## V2S (space group P4/nmm), sheet, 2 layers
r2SCAN+D3(BJ) results
density of states within about 0.2 eV of the Fermi level: 0.701 states/eV per atom

## Ti4C2O(0 0 1) surface (space group C2/m), 9.2 Å film
DFT-PBEsol results
density of states within about 0.2 eV of the Fermi level: 0.761 states/eV per atom

## Al3Cu3Pt4 (space group P3m1)
DFT-r2SCAN results
density of states within about 0.2 eV of the Fermi level: 0.358 states/eV per atom

## AlCu2Co(0 1 0) surface (space group C2/m), 6.7 Å film
DFT-HSE06 results
density of states within about 0.2 eV of the Fermi level: 0.272 states/eV per atom
spin polarisation near the Fermi level: 1.64 %
largest spin moment on one atom: 1.875 μB

## Sr2AgGa (space group Amm2), (010) surface, 9.1 Å film
DFT-HSE06 results
remark: doubtful
density of states within about 0.2 eV of the Fermi level: 0.573 states/eV per atom

## NbZr2Hf2N5 (space group I4mm)
r2SCAN+SOC results
density of states within about 0.2 eV of the Fermi level: 0.295 states/eV per atom

## GaPdO2(11-20) surface (space group R-3m), 4.4 Å film
DFT-PBEsol results
density of states within about 0.2 eV of the Fermi level: 0.378 states/eV per atom

## AlNiRhMn (space group F-43m)
vdW-DF-cx results
density of states within about 0.2 eV of the Fermi level: 0.598 states/eV per atom
mean Fermi velocity: 3.876 10⁵ m/s
spin polarisation near the Fermi level: -23.95 %
largest spin moment on one atom: 3.507 μB

## Al3Fe2Ru(1 1 0) surface (space group P4/mmm), 4.1 Å film
DFT-PBEsol results
density of states within about 0.2 eV of the Fermi level: 0.944 states/eV per atom
spin polarisation near the Fermi level: -26.00 %
largest spin moment on one atom: 2.158 μB

## RhPt3 (space group I4/mmm), (100) surface, 9.7 Å film
DFT-PBEsol results
density of states within about 0.2 eV of the Fermi level: 1.810 states/eV per atom

## Al2Ag5(10-11) surface (space group R-3m), 7.5 Å film
vdW-DF-C09 results
remark: doubtful: the cells may differ in a second way, such as a distortion that only some of them made, so their differences needn't come from the stated change
density of states within about 0.2 eV of the Fermi level: 0.401 states/eV per atom

## AgNbZr2, slab cut parallel to the (110) plane, about 7 Å thick, with Li for the outermost Ag
WC results
density of states within about 0.2 eV of the Fermi level: 1.356 states/eV per atom

## V11Pt (space group Immm), (001) surface, 12.4 Å film
DFT-r2SCAN results
density of states within about 0.2 eV of the Fermi level: 1.123 states/eV per atom

## TiZrSi(1 0 0) surface (space group P4/nmm), 9.4 Å film
DFT-r2SCAN results
density of states within about 0.2 eV of the Fermi level: 1.086 states/eV per atom

## CdCoMnSi(1 1 0) surface (space group P4mm), 5.8 Å film
DFT (LDA) results
density of states within about 0.2 eV of the Fermi level: 0.898 states/eV per atom
spin polarisation near the Fermi level: -23.92 %
largest spin moment on one atom: 2.976 μB

## AlInAg6(11-20) surface (space group R-3), 3.8 Å film
DFT-PBEsol results
density of states within about 0.2 eV of the Fermi level: 0.409 states/eV per atom

## Cu2ScCaGe2(11-20) surface (space group P-3m1), 6.3 Å film
DFT (LDA) results
density of states within about 0.2 eV of the Fermi level: 0.717 states/eV per atom

## GaPtLa2(0 1 0) surface (space group P21/m), 10.8 Å film
DFT-r2SCAN results
density of states within about 0.2 eV of the Fermi level: 0.855 states/eV per atom

## Sn5GaMg4(1 1 0) surface (space group P4/mmm), 9.4 Å film
DFT-HSE06 results
remark: doubtful
density of states within about 0.2 eV of the Fermi level: 0.288 states/eV per atom

## Rh3Nb (space group Pm-3m)
DFT-PBEsol results
density of states within about 0.2 eV of the Fermi level: 0.551 states/eV per atom
mean Fermi velocity: 5.320 10⁵ m/s

## Mg2Si(10-10) surface (space group P-62m), 18.2 Å film
rev-vdW-DF2 results
density of states within about 0.2 eV of the Fermi level: 0.228 states/eV per atom

## PdIr8 (space group I4/mmm)
DFT-PBEsol results
density of states within about 0.2 eV of the Fermi level: 1.034 states/eV per atom
shear modulus (Hill average): 207.6 GPa
Young's modulus (Hill average): 523.3 GPa
elastic constant C11: 654.7 GPa
elastic constant C12: 183.5 GPa
elastic constant C13: 251.8 GPa

## NbCuAl (space group I4mm)
BEEF-vdW results
density of states within about 0.2 eV of the Fermi level: 0.434 states/eV per atom
mean Fermi velocity: 4.708 10⁵ m/s

## LaTa2Fe3 (space group P4/mmm), (110) surface, 10.7 Å film
DFT-r2SCAN results
density of states within about 0.2 eV of the Fermi level: 0.962 states/eV per atom
spin polarisation near the Fermi level: -13.45 %
largest spin moment on one atom: 2.519 μB